Simulation summary

Within PBEsol, adsorbed H* on the (111) facet of cubic copper (Fm-3m) (unreconstructed vicinal (332), close-packed B-type steps (triangular microfacet), terrace width 11.7 Å, one H per 7.6 Å of step length, H in an fcc site at the step, bound to 2 step-edge and 1 terrace Cu) (remark: converged only to about 0.04 eV) is found to have a work-function shift Δφ with respect to the clean surface of 0.05 eV. The Mo impurity on the (0001) surface of hexagonal ruthenium (P63/mmc) (molybdenum replacing a surface-layer ruthenium atom in the middle of the terrace, one solute per 8.1 Å of step, for the close-packed B step with a triangular microfacet on unreconstructed vicinal (01-19), terraces of mean width 10.5 Å separated by alternating A and B steps) was studied in PBEsol (remark: converged only to about 0.04 eV), where its work-function shift Δφ with respect to the clean surface equals -0.01 eV.